First-principles data

## CaCu2Al3 (P6/mmm)
GGA-PBEsol results
volume: 16.8 Å³ per atom

## Au3Ag4In5 (Cm), Cd substituting for In (next to 4 Ag, 2 Au and 3 In), 1 in 15
SevenNet-0 (machine-learned potential) results
substitution energy: -0.01 eV

## Ge₃Si₃Ta₂W (C2)
r²SCAN results
density of states within about 0.4 eV of the Fermi level: 0.276 states/eV per atom

## Cs₂H₆Si (Fm-3m), neutral Cs vacancy (VCs), 36-atom cell
HSE results
calculated widest gap near the Fermi level: 3.260 eV
calculated gap between filled and empty levels: 0.000 eV
net spin moment of the cell: 1 μB
largest spin moment on one atom: 0.022 μB

## (001)-oriented CrRu₂ surface (C2/m), 12.0 Å film
PET-OMat-S (machine-learned potential) results
surface energy: 2.87 J/m²

## (110)-oriented Al₅CoTaTi₃ surface (P4mm), 4.0 Å film
r²SCAN results
surface energy: 1.81 J/m²

## (11-20)-oriented NiAs-type ScTe surface, 18.2 Å film
WC results
remark: doubtful: it includes the strain energy of another functional's geometry
surface energy: 0.82 J/m²

## CuIr, (110)-oriented slab, about 8 Å thick ({110} on the underlying tetragonal axes)
r²SCAN results
work function: 5.19 eV

## As₄BeCdSn₂ (I-42m)
r²SCAN results
lattice constant a: 5.904 Å
lattice constant c: 11.50 Å
density: 5.456 g/cm³
mean distance to the nearest neighbour: 2.407 Å
mean distance from Sn to its 4 nearest neighbours: 2.633 Å

## (10-11)-oriented Ge₆HfNi₆ surface (P6/mmm), 11.4 Å film
BEEF-vdW results
remark: doubtful: it includes the strain energy of another functional's geometry
surface energy: 1.19 J/m²

## Ga₃La₄Sn (Pmm2), neutral Ga vacancy (VGa) (site 1 of 3), 32-atom cell
HSE results
density of states within about 0.4 eV of the Fermi level: 0.779 states/eV per atom

## SZn (Cm)
GGA-PBEsol results
mean electron effective mass: 0.17 electron masses
experimental value: SZn (hexagonal (C6v)): electron mass = 0.28 m_e (single crystal)

## Li2TlAsSeS3 (Cm)
HSE results
mean electron effective mass: 0.81 electron masses

## WMoSSe3 (P21/m), sheet, 1 layer
r²SCAN+D3(BJ) results
mean electron effective mass: 0.42 electron masses

## SnSi13 (I-4m2), neutral Si vacancy (site 3 of 7), 28-atom cell, Sn-rich
r²SCAN results
formation energy: 3.51 eV

## (001)-oriented CaInMg surface (Pnma), 8.7 Å film
HSE results
calculated band gap: 0.00 eV